Calculated properties

According to LAK on r2SCAN geometries, an In atom (bonded to 6 O at 2.01 to 2.32 Å) in amorphous In-Ga oxide (In:Ga = 2:1) (defect-free, quenched sample 6) (remark: such values missed their lab check, which had only other elements; a learned potential made the glass) has a ¹¹⁵In C_Q of -368 MHz.
According to HSE06 on r2SCAN geometries, an In atom (neighbours O at 2.09, 2.15, 2.15, 2.19, 2.20 and 2.22 Å; nearest metal In at 3.07 Å; 2.77 Å from the defect) at interstitial H (charge +1; as a hydroxyl; nearest metals In at 2.6 Å, In at 2.6 Å, In at 2.6 Å, In at 2.8 Å and Zn at 2.8 Å) in amorphous In-Zn oxide (In:Zn = 5:1) (remark: such values missed their lab check, which had only other elements; a learned potential made the glass; includes a lasting rearrangement of the glass) has a ¹¹⁵In C_Q of -133 MHz and an EFG asymmetry parameter η of 0.62.